Simulation summary

hybrid DFT (HSE06) gives lanthanum telluride (La2Te5) (space group Cmcm, orthorhombic) a theoretical bandgap energy of 0.00 eV.
DFT (r2SCAN) predicts that Sc4Mg3In2 intermetallic (space group P-3m1, trigonal) has a theoretical bandgap energy of 0.00 eV.